We ran ωB97X-D3(BJ) on gaseous Cr(CO)5(SMe2) (name: pentacarbonyl(dimethyl sulfide)chromium) and found that its length of the shortest bond between central Cr and ligand C is 1.861 Å, its maximum Cr–C distance (central atom to ligand) is 1.909 Å, its R_Cr–S is 2.398 Å, its min ∠C-Cr-C is 89 degrees, its widest C–Cr–C angle is 178 degrees and its minimum bond angle θ(C–Cr–S) is 89 degrees.

We ran ωB97X-D3(BJ) on gaseous Cr(C2Me2)(CO)4⁻ (doublet, anion of: (2-butyne)tetracarbonylchromium) and found that its length of the shortest bond between central Cr and ligand C is 1.857 Å, its maximum Cr–C distance (central atom to ligand) is 2.024 Å, its min ∠C-Cr-C is 85 degrees, its widest C–Cr–C angle is 157 degrees, its smallest C-Cr-C2Me2 angle is 101 degrees and its largest C-Cr-C2Me2 angle is 118 degrees.